Computed values

[revPBE] TaNbO5 (Pmc21, No. 26) (remark: doubtful: it includes the strain energy of another functional's geometry): energy of mixing from Ta2O5 and Nb2O5 in the Pbam structure = 1.704 meV/atom